crystal  symmetry  case  functional  maximum distance from O to its first-shell neighbors [Å]
C5H6N2O4  P-1, triclinic  under biaxial strain of +3% in the (010) plane  HSE06+D3  1.261